Calculated properties

compound & symmetry & system & method & remark & result \\
\hline
single gas-phase pair of neutral Na and Sr atoms & - & lowest electronic state found, relative to the separate atoms & scalar-relativistic r2SCAN & not checked against measurements & potential energy of interaction with the atoms 1.8 Å apart 6.136 eV; potential energy of interaction with the atoms 2 Å apart 3.671 eV; potential energy of interaction with the atoms 2.2 Å apart 2.345 eV; potential energy of interaction with the atoms 2.4 Å apart 1.556 eV; potential energy of interaction with the atoms 2.6 Å apart 0.985 eV; potential energy of interaction with the atoms 2.8 Å apart 0.483 eV \\
SiI$_4$ on the bare cobalt (0001) surface & - & coverage 1.19 per nm², reacted: split into Si (on Co) and 4 × I (on Co), 4 I-Si bonds opened & r2SCAN+rVV10 & - & non-local van der Waals contribution to the adsorption energy -1.23 eV \\
monoclinic ZrO$_2$ & - & point defect $\mathrm{Ti_{Zr}}$, charge +1, spin 1/2, about C1 symmetry, nucleus: O with 3 Zr at 2.16 to 2.24 Å and 1 Ti at 2.29 Å, 2.85 Å from the atom with the most spin & hybrid DFT (HSE06) & a lower, rearranged state exists & Fermi contact hyperfine coupling a$_{iso}$ of ¹⁷O -3.75 MHz; ¹⁷O dipolar hyperfine coupling T (A∥ = a$_{iso}$ + 2T) -3.28 MHz; oxygen-17 quadrupole coupling constant (QCC) -1.60 MHz; quadrupolar asymmetry parameter η$_Q$ 0.54; spin-up minus spin-down electron count in the atom's Voronoi cell 0.017 electrons; s-projected spin magnetization within the atom's PAW sphere 0.001 electrons \\
dissociation of adsorbed HCOOH into adsorbed CHOH and O on Cl-precovered Mo(110) (5.3 Cl atoms per nm²) & - & 1.12 nm² cell & optB88-vdW//rev-vdW-DF2 & the same calculation in rev-vdW-DF2 missed its lab check on clean surfaces' barriers; the barrier may be too high, as the path starts above the reactants' lowest state; the layer rearranges into a higher form than its reference, and a lower one may exist; any barrier to entering the layer is left out & transition-state energy relative to the gas-phase reactant -0.74 eV \\
process NH(g) + e⁻ → N⁺(g) + H(g) + 2e⁻ & - & - & CCSD(T)//ωB97X-D3(BJ) & not checked against measurements & thermochemical threshold E$_{th}$(0 K) 17.83 eV \\
amorphous phase of In-Ga-Zn-O with 4:1:1 cation stoichiometry & - & In atom (bonded to 6 O at 2.08 to 2.46 Å), defect-free, quenched sample 3 & r2SCAN with semicore states & such values missed their lab check, which had only other elements; a learned potential made the glass & ¹¹⁵In quadrupolar coupling constant C_Q -131 MHz \\
Si-I & - & point defect $\mathrm{O_{Si}}$, charge -1, 1 unpaired electron, O relaxed off the site, like an interstitial beside a vacancy, no free-carrier scattering, 1e20 defects/cm³ & HSE06 (partly with r2SCAN force constants) + T-matrix and Boltzmann transport & the same calculation in r2SCAN missed its lab check on dopants that give free carriers; leaves out scattering by the defect's spin or reorientation; from a small supercell, whose images affect the defect strongly & LTC at 300 K with the defect modelled solely by its mass difference ΔM 161 W m⁻¹ K⁻¹; κ$_L$ (300 K, defect IFC perturbation only) 65.4 W m⁻¹ K⁻¹ \\
gas-phase reaction Y(MeCp)3 + NH3 → Y(MeCp)2(NH2) + MeCpH & - & - & CCSD(T)//PBE0-D3(BJ) & not checked against measurements & reaction enthalpy at 298 K 80.2 kJ/mol \\
unsupported 5-cation-layer HfO$_2$ (100) slab cleaved from the tetragonal P42/nmc phase & - & indexed on a 3.6 × 3.6 × 5.2 Å cell, bare & r2SCAN+rVV10 & this method missed its lab check & cation layer 1–2 spacing change vs. bulk (layer 1 at surface, avg. of both sides) -24.2 %; cation layer 2–3 spacing change vs. bulk (layer 1 at surface, avg. of both sides) 11.6 % \\
cleavage of hydrogen from surface-bound HCN, with CN and H both staying adsorbed, on CoSi$_2$(111) terminated by silicon & - & - & optB88-vdW//rev-vdW-DF2 & the same calculation in rev-vdW-DF2 missed its lab check & E$_{TS}$ − E$_{IS}$, with the adsorbed reactant as initial state 1.20 eV; transition-state energy relative to the gas-phase reactant -0.08 eV \\
Mo((CH3)3CNH)((CH3)3CN)(NH3) adsorbed on Mo/N-terminated β-Mo2N(001) & - & - & rev-vdW-DF2 & the program warned about an electronic state & minimum Mo(ads)-Mo(surf) bond distance 2.42 Å; minimum bond length from adsorbed-species nitrogen to surface molybdenum 2.06 Å; longest intra-adsorbate C-C bond length 1.54 Å; length of the longest Mo-N bond within the adsorbed species 2.30 Å; length of the longest C-N bond within the adsorbed species 1.50 Å \\
AlBrI$_2$* on Al-terminated Al$_3$Ta(110) & - & - & RPBE//rev-vdW-DF2 & the same calculation in rev-vdW-DF2 missed its lab check on binding energies & harmonic Gibbs free energy of adsorption at 10 Pa and 200 °C -0.18 eV; harmonic Gibbs free energy of adsorption at 10 Pa and 300 °C 0.10 eV; harmonic Gibbs free energy of adsorption at 10 Pa and 400 °C 0.37 eV \\
GeH$_4$ on the (0001) face of hydroxylated hexagonal La$_2$O$_3$ with 10.0 OH/nm² & - & coverage 0.83 per nm², intact & r2SCAN+rVV10 & not checked against measurements; one of several forms of this termination; the surface is metastable, as it has a lower form & E$_{ads}$ (negative for stable adsorption) -0.35 eV \\
the aqueous cleavage of the B-O bond of BF2-OSi(OH)3 (a cluster model of borosilicate glass) by H3PO4 & - & 3 further explicit waters, etchant at 1 mol/L, associative path & PBE0-D3(BJ)/SMD//B3LYP-D4 & this method missed its lab check; no saddle was found, so a constrained structure stands in for it & Gibbs free energy of the first transition state (B-O bond formation and H transfer) relative to the separated reactants at 25 °C 9.9 kJ/mol; TS3 free energy vs. free reactants (B-O bond rupture, 25 °C) 35.1 kJ/mol \\
the gas-phase dissociative ionization e⁻ + FeH2(CO)4 → FeH(CO)4⁺ + H + 2 e⁻ & - & - & ωB97M-V//ωB97X-D3(BJ) & not checked against measurements & thermochemical threshold E$_{th}$(0 K) 10.44 eV \\
PhSH adsorbed on amorphous Si3N4 with 4.3 NH2 and 4.3 NH per nm² & - & coverage 0.86 per nm², intact & r2SCAN+rVV10 & one small patch, and a learned potential made the glass; the surface is metastable, as it has a lower form & d$_{min}$(H···N) for S-H···N hydrogen bonds donated by the adsorbate 1.77 Å; largest change in S-H bond length on adsorption 0.070 Å; largest change in S-C bond length on adsorption 0.011 Å \\
WSi$_2$ & I4/mmm, no. 139 & interstitial tin diffusion & DFT (r2SCAN) & - & net Bader charge of the Sn atom in the transition state -0.55 e; Sn magnetic moment at the saddle point 0.0 Bohr magnetons; defect relaxation volume in the saddle-point configuration 34.3 Å³; nearest tin-silicon distance at the transition state 2.38 Å; nearest tin-tungsten distance at the transition state 2.64 Å \\
dissociation of adsorbed CH$_2$NH$_2$ into adsorbed CHNH$_2$ and H on Ru(10$\bar{1}$5) & - & - & rev-vdW-DF2 & - & d$_{TS}$(C-H), breaking bond 1.59 Å; magnitude of the TS imaginary frequency with the slab atoms held fixed 856 cm⁻¹; net atomic Bader charges summed over the adsorbate in the transition state -0.16 e; E$_{ZPE}$(TS) − E$_{ZPE}$(IS) -0.15 eV \\
gas-phase dissociation MoCp2(OH)2⁻ (rearranged) → MoCp2(OH) + OH⁻ & - & - & ωB97M-V//ωB97X-D3(BJ) & not checked against measurements; a ground state's spin is unsure & energy change on dissociation at 0 K 1.92 eV \\
single Cu atom on freestanding 1T-HfSe$_2$ monolayer with one Se vacancy in the top Se layer & - & where it lands from above, in a periodic sheet of 47 atoms & HSE06+rVV10 on r2SCAN+rVV10 geometries & the spin state depends on the k-mesh & top filled electronic level, measured from the vacuum level on the side where the atom sits -4.99 eV; lowest unoccupied molecular orbital (LUMO) energy with respect to the vacuum on the atom's side of the sheet -4.70 eV \\
elementary step SiH$_2$Cl$_2$* → SiH$_2$Cl* + Cl* over Co/Si-terminated CoSi(100) with 20.5 Co adatoms per nm² & - & 1.17 nm² cell & r2SCAN+rVV10//rev-vdW-DF2 & the same calculation in rev-vdW-DF2 missed its lab check on clean surfaces' barriers; the energy of spin polarization is rev-vdW-DF2's; the saddle is mainly another motion than the bond's breaking; the slab's lower magnetic state isn't used; further bonds break past the saddle & transition-state energy relative to the gas-phase reactant -0.81 eV \\
(100) HfF$_4$ with one additional HfF$_4$ unit & - & reaction Hf* + F* + HI(g) → HfI* + HF(g) at the added Hf atom (originally bonded to 6 F), 1.52 nm² cell & rev-vdW-DF2//r2SCAN+rVV10 & not checked against measurements & reaction energy of the ligand's uptake 0.36 eV \\
gas-phase reaction ZnH(OEt) → ZnH(OH) + C2H4 & - & - & transition-state theory on PBE0-D3(BJ) & not checked against measurements & log10 k$_{uni}$ (s⁻¹) in the high-pressure limit at 200 °C -14.2; log10 k$_{uni}$ (s⁻¹) in the high-pressure limit at 300 °C -9.3; log10 k$_{uni}$ (s⁻¹) in the high-pressure limit at 400 °C -5.8 \\
gaseous SiBr & - & name: bromosilylidyne radical & B2GP-PLYP-D3(BJ)//ωB97X-D3(BJ) & not checked against measurements & vertical ionisation energy (VIE) 7.34 eV; vertical electron affinity 1.09 eV; EA_ad 1.29 eV; E(neutral) − E(anion) at the anion's equilibrium geometry 1.43 eV \\